Relaxed structures from a DFT study of a free-standing 1.75 nm thick (100) film of CoSi (P213); 32 atomic layers, both faces Co/Si-terminated and cut 0.87 Å above the next Co/Si layer, with 5.2 F atoms/nm² adsorbed in an ordered layer on the top face

They can include metastable forms, forms that only their symmetry keeps from distorting, and reference structures, such as a clean host or a free molecule. Many lattices were held, and may come from another functional.

A film (16 Co, 1 F and 16 Si atoms), relaxed in PBEsol:
33
Lattice="4.3833 0 0 0 4.3833 0 0 0 31.3" pbc="T T F"
Si 0.712 1.606 7.614
Co 1.511 3.785 7.648
Si 3.694 3.73 8.247
Co 2.866 1.571 8.437
Co 0.628 0.667 9.734
Si 1.506 2.896 9.75
Si 2.872 0.689 10.558
Co 3.748 2.84 10.611
Si 0.682 1.512 11.95
Co 1.548 3.748 11.905
Co 2.825 1.558 12.813
Si 3.691 3.702 12.76
Co 0.63 0.642 14.094
Si 1.498 2.881 14.141
Si 2.869 0.688 14.959
Co 3.736 2.831 15.009
Si 0.675 1.504 16.337
Co 1.544 3.745 16.288
Co 2.818 1.549 17.204
Si 3.686 3.693 17.155
Co 0.629 0.633 18.483
Si 1.494 2.873 18.535
Si 2.869 0.678 19.348
Co 3.734 2.826 19.397
Si 0.68 1.495 20.726
Co 1.555 3.73 20.687
Co 2.825 1.542 21.576
Si 3.687 3.662 21.565
Co 0.639 0.613 22.842
Si 1.455 2.829 23.027
Si 2.838 0.582 23.674
Co 3.632 2.732 23.796
F 3.842 2.978 25.54

A film (16 Co, 1 F and 16 Si atoms), relaxed in PBEsol:
33
Lattice="4.3833 0 0 0 4.3833 0 0 0 31.3" pbc="T T F"
Si 0.695 1.583 7.569
Co 1.494 3.762 7.604
Si 3.677 3.707 8.203
Co 2.849 1.548 8.393
Co 0.609 0.645 9.689
Si 1.486 2.873 9.706
Si 2.852 0.667 10.513
Co 3.729 2.818 10.567
Si 0.66 1.492 11.906
Co 1.526 3.728 11.859
Si 3.669 3.682 12.716
Co 2.802 1.539 12.767
Co 0.605 0.625 14.049
Si 1.475 2.864 14.098
Si 2.843 0.671 14.915
Co 3.712 2.814 14.963
Co 1.516 3.73 16.244
Si 0.648 1.489 16.295
Si 3.658 3.679 17.109
Co 2.787 1.538 17.16
Co 0.58 0.625 18.435
Si 1.457 2.858 18.495
Si 2.829 0.67 19.304
Co 3.701 2.805 19.352
Co 1.512 3.743 20.613
Si 0.635 1.508 20.76
Co 2.758 1.498 21.51
Si 3.656 3.67 21.479
Co 0.625 0.596 22.895
Co 3.623 2.74 23.486
Si 2.827 0.522 23.551
Si 1.409 2.802 23.968
F 1.423 2.788 25.607

A film (16 Co, 1 F and 16 Si atoms), relaxed in PBEsol:
33
Lattice="4.3833 0 0 0 4.3833 0 0 0 31.3" pbc="T T F"
Si 0.665 1.588 7.587
Co 1.463 3.767 7.623
Si 3.647 3.712 8.221
Co 2.818 1.553 8.411
Co 0.577 0.649 9.707
Si 1.455 2.877 9.724
Si 2.821 0.672 10.531
Co 3.698 2.823 10.585
Si 0.629 1.496 11.924
Co 1.495 3.732 11.877
Si 3.638 3.686 12.735
Co 2.772 1.543 12.786
Co 0.577 0.628 14.067
Si 1.445 2.867 14.116
Si 2.816 0.675 14.933
Co 3.684 2.817 14.983
Si 0.621 1.491 16.313
Co 1.491 3.732 16.262
Si 3.634 3.682 17.131
Co 2.764 1.541 17.178
Co 0.569 0.626 18.457
Si 1.44 2.864 18.511
Si 2.813 0.679 19.327
Co 3.682 2.815 19.377
Si 0.62 1.492 20.724
Co 1.518 3.732 20.651
Si 3.645 3.665 21.523
Co 2.748 1.497 21.564
Co 0.622 0.611 22.799
Si 1.495 2.875 23.031
Co 3.713 2.754 23.545
Si 2.889 0.535 23.811
F 2.593 0.773 25.403

A film (16 Co, 1 F and 16 Si atoms), relaxed in r2SCAN:
33
Lattice="4.3833 0 0 0 4.3833 0 0 0 31.3" pbc="T T F"
Si 0.654 1.591 7.6
Co 1.458 3.77 7.627
Si 3.643 3.712 8.224
Co 2.81 1.554 8.421
Co 0.576 0.646 9.712
Si 1.453 2.875 9.729
Si 2.819 0.668 10.54
Co 3.697 2.82 10.591
Si 0.628 1.497 11.928
Co 1.495 3.731 11.882
Si 3.64 3.686 12.74
Co 2.772 1.542 12.789
Co 0.578 0.628 14.07
Si 1.448 2.866 14.117
Si 2.817 0.675 14.936
Co 3.686 2.818 14.984
Si 0.624 1.495 16.311
Co 1.495 3.735 16.263
Si 3.639 3.687 17.131
Co 2.767 1.544 17.176
Co 0.573 0.63 18.454
Si 1.444 2.866 18.507
Si 2.815 0.681 19.322
Co 3.685 2.817 19.373
Co 1.523 3.737 20.647
Si 0.622 1.496 20.714
Si 3.648 3.664 21.522
Co 2.748 1.499 21.562
Co 0.619 0.61 22.786
Si 1.496 2.88 23.033
Co 3.713 2.748 23.54
Si 2.882 0.526 23.8
F 2.592 0.759 25.384

A film (16 Co, 1 F and 16 Si atoms, net moment 2.8 μB), relaxed in r2SCAN:
33
Lattice="4.3833 0 0 0 4.3833 0 0 0 31.3" pbc="T T F"
Si 0.653 1.592 7.561
Co 1.485 3.793 7.586
Si 3.672 3.72 8.164
Co 2.807 1.575 8.44
Co 0.564 0.637 9.704
Si 1.452 2.876 9.718
Si 2.815 0.665 10.534
Co 3.712 2.809 10.595
Si 0.622 1.491 11.937
Co 1.487 3.733 11.867
Si 3.63 3.685 12.744
Co 2.764 1.539 12.787
Co 0.575 0.622 14.07
Si 1.445 2.861 14.119
Si 2.814 0.671 14.937
Co 3.682 2.815 14.983
Si 0.623 1.493 16.312
Co 1.491 3.732 16.264
Si 3.637 3.687 17.129
Co 2.769 1.542 17.174
Co 0.574 0.625 18.461
Si 1.445 2.862 18.504
Si 2.818 0.68 19.32
Co 3.685 2.813 19.383
Co 1.533 3.741 20.647
Si 0.627 1.502 20.723
Si 3.654 3.681 21.524
Co 2.752 1.522 21.56
Co 0.614 0.608 22.795
Si 1.494 2.875 23.051
Co 3.708 2.757 23.559
Si 2.872 0.537 23.834
F 2.584 0.71 25.427
